Calculated properties

According to r2SCAN+rVV10, monoclinic RbCoSe2 [C2/c] has a largest atomic magnetic moment of 2.15 Bohr magnetons, a saturation magnetization of 0.00 T and an energy change from FM to the most stable non-FM ordering of -90 meV per magnetic atom.